First-principles data

We ran HSE06 on the point defect Ptᵢ in β-Si₃N₄ (net spin 0 μB at charge 0 and 1 μB at charge -1) (remark: one charge is never the lowest (negative U); such values missed their lab check) and found that its spectral width of the emission at T = 0 K (h⁺ capture, initial q = -1) is 0.60 eV.

When the gas-phase dissociative electron attachment e⁻ + AlMeBr2 → AlMeBr + Br⁻ is calculated with ωB97M-V//ωB97X-D3(BJ) (remark: not checked against measurements), the thermochemical threshold at 0 K is 1.14 eV.

When the etch step (*Si)2SiF2 + HF(g) → (*Si)SiF3 + *SiH (HF breaking the Si-Si back bond; once the site has reacted with 1 F2) on Si0.5Ge0.5(100)-(2×1), with one F on each dimer atom (at the Si that starts bonded to F at 1.59, F at 1.59, Si at 2.33 and Si at 2.34 Å, whose 2.34 Å bond breaks, 1.22 nm² cell) is calculated with HSE06-D3(BJ)//r²SCAN+rVV10 with a CCSD(T) cluster correction (remark: not checked against measurements; one random arrangement of the alloy), the adsorption energy of the pre-reaction complex (negative if exothermic) is -0.38 eV and the reaction energy from separated reactants to product is -1.25 eV.

When the reaction [C6H17N2Si]* + HfI4 → I* + [C6H17N2Si]HfI3* at a full inhibitor layer of bis(dimethylamino)dimethylsilane (bound by SiMe2(NMe2)2 → SiC6H17N2* + ½ H2; 1.9 per nm²) on bare Ru(0001) (1.57 nm² cell, gas at 10 Pa) is calculated with transition-state theory on optB88-vdW//r²SCAN+rVV10 (remark: not checked against measurements; a higher saddle may lie on the way; an unconfirmed saddle; the product can fall back, so it assumes a further step that takes 1 s; with estimated vibrations), the log10(net TOF / s⁻¹) at 150 °C, without competing reactions is -2.0, the log10(net TOF / s⁻¹) at 250 °C, without competing reactions is -3.5 and the log10(net TOF / s⁻¹) at 350 °C, without competing reactions is -5.3.

We ran r²SCAN+rVV10 on H2O adsorbed on a free monolayer of MoSe2 (coverage 0.66 per nm², intact) (remark: not checked against measurements) and found that its adsorption energy E_ads (negative = exothermic) is -0.15 eV.

When Si–NSi₂H₆ bond cleavage in gas-phase Si(NSi₂H₆) is calculated with PBE0-D3(BJ)//ωB97X-D3(BJ) (remark: not checked against measurements), the dissociation energy at 0 K is 4.44 eV.

When AlMe2Cl adsorbed on amorphous Al2O3 with 7.2 F per nm² (coverage 0.90 per nm², intact) is calculated with RPA+rSE@PBEsol//r²SCAN+rVV10 (remark: not checked against measurements; one small patch, and a learned potential made the glass; counts from the monomer, though the vapour can be largely dimers; the surface is metastable, as it has a lower form; a bond of the surface opens), the adsorption energy E_ads (negative = exothermic) is -1.85 eV.

When the aqueous-phase oxidation of Si(SiH₃)₂(OH)-SiH₃ (a model cluster for silicon) by HO₂⁻ at the Si-Si bond (3 further explicit waters, etchant at 1 mol/L, multistep oxidation) is calculated with ωB97M-V/SMD//B3LYP-D4 (remark: this method missed its lab check; the change with temperature is unreliable), the Gibbs energy of activation at 80 °C taken as the largest increase from the reactants or any preceding minimum is 31.4 kJ/mol and the log10 of the per-bond transition state theory rate in s⁻¹ at 80 °C in 1 M etchant is 8.2.

We ran rev-vdW-DF2//r²SCAN+rVV10 on the reaction AlH2* + F* + H2(g) → AlH3* + HF(g) at a top Al atom (originally bonded to 4 F and 2 O) on amorphous AlOF (in a rebuilt form of the surface, 1.39 nm² cell) (remark: not checked against measurements; a state may be metastable; one site of one small amorphous model) and found that its ΔE_rxn for the ligand-uptake step is 3.24 eV.

We ran r²SCAN+rVV10 on the etch step *OH + *OH → *O + H2O(g) (H2O forming from OH and a neighbouring OH; once the site has reacted with 2 HBr) on TiO₂ termination of the clean tetragonal SrTiO₃(001) surface (1.21 nm² cell) and found that its O-H separation at the saddle point (bond formed in the reaction) is 1.10 angstrom, its O-H separation at the saddle point (bond broken in the reaction) is 1.40 angstrom, its O-Sr distance at the transition state, a bond that the reaction breaks, shorter of two is 2.92 angstrom, its O–Sr distance at the saddle point, longer of two bonds broken by the reaction is 3.23 angstrom, its O-Ti distance at the transition state, a bond that the reaction breaks, shorter of two is 2.23 angstrom and its O–Ti distance at the saddle point, longer of two bonds broken by the reaction is 2.36 angstrom.

When one impact of a neutral 15 eV Ar atom on fluorinated monoclinic HfO2(-111), with 18.3 F per nm² (incident along the normal, aimed at a point 0.1 Å from the highest atom, which is F, on a line that passes 0.08 Å from F 1.8 Å above the top and 0.69 Å from Hf at the top, slab at 0 K, depths below the host's highest atom, negative above it) is calculated with r²SCAN molecular dynamics (remark: the total energy wasn't well conserved; one trajectory, not a mean), the E_kin of the slab at 1.3 fs is 0.00 eV, the E_kin of the slab at 8.9 fs is 0.00 eV, the E_kin of the slab at 16.7 fs is 0.10 eV, the E_kin of the slab at 26.3 fs is 3.05 eV, the E_kin of the slab at 28.7 fs is 3.25 eV and the E_kin of the slab at 69.6 fs is 7.33 eV.

When an interstitial La atom in sp²-bonded a-BN (Fermi level at mid-gap) is calculated with r²SCAN+rVV10 on r²SCAN geometries (remark: not checked against measurements; the glass is a bond-switching model), the preferred charge state is 1 e.

When a Ga dangling bond (backed by three N) near the interface of SiO2 on the polar faces of Al0.25Ga0.75N (0.6 Å into the Al0.25Ga0.75N from interface 1, the metal face, (0001), of Al0.25Ga0.75N against SiO2, total charge 0, reaction: Ga• + HCl → Ga-Cl + H) is calculated with LC-ωPBE (remark: one path at one site in one model; the released atom ends up bonded, not free; an end point may not be fully relaxed; may include a change elsewhere in the stack; more than one step, with one saddle converged; not checked against measurements), the reverse reaction barrier is 1.03 eV.

When the aqueous Si-N bond-breaking etch reaction between two HF molecules and the Si(NH₂)₃-NH₂ cluster model of SiN_x (3 further explicit waters, etchant at 1 mol/L, its parts already together, associative path) is calculated with ωB97M-V/SMD//B3LYP-D4 (remark: this method missed its lab check; the change with temperature is unreliable; ωB97M-V's Si-N barriers are far below those from measured etch rates), the Gibbs energy of activation at 80 °C taken as the largest increase from the reactants or any preceding minimum is 39.3 kJ/mol and the log10 k (Eyring, per bond, k in s⁻¹, 80 °C, 1 M preassociated etchant) is 7.1.

When Hf₃Cu₄Si₂ [P6̄2m] (r2SCAN structure) is calculated with r²SCAN + Boltzmann transport with a constant mean free path (remark: not checked against measurements), the transverse orbital magnetoresistance Δρ/ρ at Bλ = 100 T nm (averaged over three axes) is 2.4 %, the transverse orbital magnetoresistance Δρ/ρ at Bλ = 1000 T nm (averaged over three axes) is 60 %, the longitudinal orbital magnetoresistance Δρ/ρ at Bℓ = 100 T nm, averaged over three axes is 0.86 % and the longitudinal orbital magnetoresistance Δρ/ρ at Bℓ = 1000 T nm, averaged over three axes is 15 %.

When a surface Mo atom (bonded to 14 Mo, and to N of the adsorbate; 3.3 Å below the adsorbate-free surface's top heavy atom) beside reacted NF3 (split into N (on Mo) and 3 × F (on Mo)) on Mo(110) with half a monolayer of O adsorbed at three-fold hollows in a (2×1) pattern (coverage 0.89 per nm²) is calculated with PBEsol ΔSCF on r²SCAN+rVV10 geometries (remark: its lab check passed, but had no case like this; other products may be lower), the Mo 3d5/2 BE (vs. E_F, one-point calibration to experiment) is 228.01 eV and the Mo 3d5/2 CLS relative to the substrate component is 0.12 eV.

We ran HSE06 (relaxed in HSE06) on N_O in amorphous In-Ga-Zn-O (In:Ga:Zn = 2:1:3) (at an O site originally bonded to Zn at 1.98 Å, Zn at 2.02 Å, In at 2.07 Å, In at 2.23 Å) (remark: a learned potential made the glass; not checked against measurements, and a related check on crystals missed; one site in one model) and found that its reaction energy E_r for occupying the vacant O site from ½N₂ (charge state going from 0 to -1, electron chemical potential at the CBM, negative if downhill) is 0.68 eV and its reaction energy E_r for occupying the vacant O site from ½N₂ (charge state going from +2 to -1, electron chemical potential at the CBM, negative if downhill) is -0.57 eV.

When a Ga dangling bond with two As and one O back-bond near the Al₂O₃/Ga-terminated GaAs(001) interface (0.8 Å into the GaAs from interface 1, the upper cation-terminated (001) face of GaAs against Al2O3, total charge 0, reaction: Ga-H + HF → Ga-F + H2) is calculated with r²SCAN+rVV10 (remark: one path at one site in one model; the products have a lower arrangement; not checked against measurements), the energy of the final configuration relative to an isolated uncharged passivated centre and one HF molecule in vacuum is -0.76 eV.

We ran ωB97M-V on a saddle from the learned potential OrbMol-v2 on the gas-phase oxidative addition RhCp + CH4 → RhH(CH3)Cp (remark: not checked against measurements; DFT didn't confirm this saddle) and found that its transition-state electronic energy relative to the separated reactants (triplet path, step 1 of 2) is 255.4 kJ/mol.

We ran r²SCAN ΔSCF on r²SCAN+rVV10 geometries on a C atom (in C6H19AlN3; bonded to 3 H and N; C-N 1.48 Å; one of 2 alike) of reacted Al(NMe2)3 (turned into C6H19AlN3 (with H from the slab, on Si)) on H-terminated Si(100)-(2×1) (one H per dimer atom) (coverage 0.85 per nm²) (remark: not checked against measurements; other products may be lower) and found that its binding-energy shift of the C 1s photoelectron peak relative to C attached to 3 H and one N in gaseous tris(dimethylamino)alane is -0.09 eV, its initial-state part of the C 1s shift (relative to C bonded to 3 H and N in gaseous Al(NMe2)3) is 1.41 eV and its final-state (screening) part of the C 1s shift (relative to C bonded to 3 H and N in gaseous Al(NMe2)3) is -1.50 eV.

When the gas-phase electron–NiBr(NH₂) collision process yielding the Ni(NH₂)⁺ fragment ion, a neutral Br atom and 2 free electrons is calculated with r²SCAN-D4//ωB97X-D3(BJ) (remark: not checked against measurements), the thermochemical threshold at 0 K is 11.48 eV.

We ran RPBE on r²SCAN geometries on vacancy-mediated Ni diffusion in Cu [Fm3̄m] (on Cu's site, paired with a vacancy of Cu) (remark: the same calculation in r2SCAN missed its lab check on differences between solutes) and found that its intrinsic diffusion activation energy (equilibrium vacancies) is 1.95 eV and its activation energy for diffusion with a frozen-in vacancy concentration is 0.99 eV.

We ran HSE06 on N replacing O in the TiN(001)/m-HfO₂(010)/TiN(001) MIM stack (4.3 Å from the electrode's outer plane at interface 1, in the monoclinic HfO2, at a site bonded to 3 Hf, 9.4×10¹³ per cm²) (remark: one site in one model; includes another atom's leaving its site; includes a wider rearrangement of the stack; another form of the defect shifts it differently; only its sign was checked against measurements) and found that its electron barrier shift (positive for an increase in effective work function) is 0.11 eV.

We ran r²SCAN on an In atom (neighbours O at 2.08, 2.12, 2.14, 2.18, 2.38 and 2.49 Å; nearest metal Ga at 3.06 Å; 2.59 Å from the defect) at interstitial H (charge +1; as a hydroxyl; nearest metals Zn at 2.6 Å, In at 2.6 Å, In at 2.6 Å, Zn at 3.0 Å and Ga at 3.0 Å) in amorphous In-Ga-Zn oxide (In:Ga:Zn = 2:1:1) (remark: not checked against measurements; a learned potential made the glass; without the cell's charged background, about 0.2 eV higher per unit of positive charge; with the core hole its sign may differ) and found that its initial-state chemical shift of the In 1s binding energy from its mean in the defect-free film is -0.02 eV and its initial-state indium 1s core-electron binding energy minus that of the same atom without the defect is 0.40 eV.